First-principles data

[rev-vdW-DF2] bare Ni(111), ordered monolayer of the amine C12H27N (R-NH2 → RNH2*, R = dodecyl), 3.85 molecules per nm², 1 per cell (remark: not checked against measurements; uncertain by about 0.2 μB): change in the ferromagnetic slab's spin moment on coating = -0.2 μB per molecule
[BEEF-vdW on rev-vdW-DF2 geometries] bare Co(0001), ordered monolayer of the sulfonic acid C10H5F17O3S (R-SO3H → RSO3* + ½ H2, R = 1H,1H,2H,2H-perfluorodecyl), 2.72 molecules per nm², 1 per cell (remark: not checked against measurements; uncertain by about 0.2 μB): change in the ferromagnetic slab's spin moment on coating = 0.1 μB per molecule